Computed values

At the HSE06 hybrid DFT level, triclinic ZrCuF6 (P-1) shows a largest spin moment on one atom of 0.888 μB.

According to r2SCAN+D3(BJ), rhombohedral Ag2TeBr6 (R-3) (R3 ordering, 33% unlike pairs) has a density of states within about 0.4 eV of the Fermi level of 0.783 states/eV per atom and an energy relative to the R-3 order with 67% unlike pairs of 212.7 meV/atom.